{"formula": "ZrO2(-111) (monoclinic, hydroxylated, bridging OH at 4.5 nm⁻²)", "case": "Cl atom (bonded to Cl, and to O and Zr of the surface) of intact adsorbed Cl2, surface coverage 0.75 nm⁻²", "xc": "r²SCAN+rVV10", "remark": "at best metastable, as a reacted form is lower; a bond of the surface opens", "bond length Cl-Cl [Å]": 2.34, "bond length Cl-O (to the surface) [Å]": 1.97, "bond length Cl-Zr (to the surface) [Å]": 3.06, "height above the adsorbate-free surface's top heavy atom [Å]": 0.9}